Simulation summary

| Formula | Space group | Method | Result |
|---|---|---|---|
| CaIrF6 | R-3 | r²SCAN | average net Bader charge per Ca atom 1.72 e; average net Bader charge per Ir atom 2.21 e; average net Bader charge per F atom -0.65 e |
| Li2CaIn | Fm-3m | r²SCAN | mean atomic volume 22.1 Å3/atom |